Simulation summary

According to HISS, tetragonal Co4WNb5 (P4/mmm) (uniaxially strained by +0.75% along [001]) has a volume of 14.5 Å3/atom.

According to GGA-PBEsol, TaNb2N3 (Immm) (at 6 GPa) has a volume of 10.3 Å3/atom.